Simulation summary

GaAs, doped with 10^16.4 cm⁻³ Mg, grown at 500 °C with anion share 0.5 and 10^−1 bar of hydrogen, annealed at 400 °C
functional: HSE (33% exact exchange) defect energies in mass action
log10 of the hole concentration in cm⁻³: 16.39
supersaturation Δμ: -0.344 eV

sodium-doped SnS containing 50 mol% SnSe, with a dopant concentration of 10^18.9 cm⁻³, grown at 450 °C and anion share 1
functional: VASP (PBEsol with hybrid band edges)
log10 of the hole concentration in cm⁻³: 19.12
base-10 logarithm of the compensating charge per cubic centimeter: 12.56
base-10 logarithm of the equilibrium solubility in cm⁻³: 20.03
supersaturation Δμ: -0.324 eV

cadmium-doped GaSe containing 30 mol% InSe, with a dopant concentration of 10^16.5 cm⁻³, grown at 460 °C and anion share 1
functional: VASP (PBEsol)
log10 of the hole concentration in cm⁻³: 16.48
E_A − E_V: 0.0520 eV
base-10 logarithm of the compensating charge per cubic centimeter: 14.49
supersaturation Δμ: 0.0114 eV

GaAs:Zn (N_Zn = 10^18.4 cm⁻³, T_growth = 400 °C, anion share = 0.7)
functional: VASP (PBEsol)
log10 of the hole concentration in cm⁻³: 18.40
E_A − E_V: 0.0212 eV
base-10 logarithm of the equilibrium solubility in cm⁻³: 20.35
supersaturation Δμ: -0.591 eV

AlAs with 40% GaAs, doped with 10^18.43 cm⁻³ Mg, grown at 500 °C with anion share 0.3
functional: VASP (PBEsol)
log10 of the hole concentration in cm⁻³: 18.27
supersaturation Δμ: 0.135 eV

SnO:Na (N_Na = 10^19.55 cm⁻³, T_growth = 550 °C, anion share = 1)
functional: VASP (PBEsol with hybrid band edges)
log10 of the hole concentration in cm⁻³: 19.41
base-10 logarithm of the compensating charge per cubic centimeter: 15.42

4H polytype of SiC containing 10^19.4 Al dopant atoms/cm³ after growth at 1700 °C in a 10^−1 bar hydrogen ambient with anion share 1
functional: HSE06 defect energies in mass action
remark: hydrogen from H2 or its compound with the anion, whichever gives it the lower chemical potential
log10 of the hole concentration in cm⁻³: 18.21
base-10 logarithm of the compensating charge per cubic centimeter: 15.42
supersaturation Δμ: -0.175 eV

Ge:Ga (N_Ga = 10^20.5 cm⁻³, T_growth = 900 °C)
functional: HSE (25% exact exchange in Si, 33% in Ge) defect energies with mass action
log10 of the hole concentration in cm⁻³: 20.50

crystal of GaAs with beryllium doping of 10^19.9 per cm³, thermally annealed at 550 °C following 1000 °C growth at anion share 0.6 under hydrogen at 10^−1 bar
functional: VASP (PBEsol)
log10 of the hole concentration in cm⁻³: 19.90
base-10 logarithm of the compensating charge per cubic centimeter: 15.84
base-10 logarithm of the equilibrium solubility in cm⁻³: 20.94
supersaturation Δμ: -0.673 eV

ZnTe:Li (N_Li = 10^17.65 cm⁻³, T_growth = 680 °C, anion share = 1)
functional: VASP (PBEsol)
log10 of the hole concentration in cm⁻³: 18.75
E_A − E_V: 0.0447 eV
base-10 logarithm of the equilibrium solubility in cm⁻³: 20.50
supersaturation Δμ: -0.748 eV

germanium-doped GaAs containing 50 mol% GaSb, with a dopant concentration of 10^19.5 cm⁻³, grown at 550 °C and anion share 0.3
functional: VASP (PBEsol with hybrid band edges)
log10 of the hole concentration in cm⁻³: 18.88
base-10 logarithm of the compensating charge per cubic centimeter: 19.08
base-10 logarithm of the equilibrium solubility in cm⁻³: 19.71
supersaturation Δμ: -0.0349 eV

SnSe:Na (N_Na = 10^19.3 cm⁻³, T_growth = 490 °C, anion share = 1)
functional: VASP (PBEsol)
log10 of the hole concentration in cm⁻³: 20.10
E_A − E_V: 0.00147 eV
base-10 logarithm of the compensating charge per cubic centimeter: 13.38
supersaturation Δμ: -0.359 eV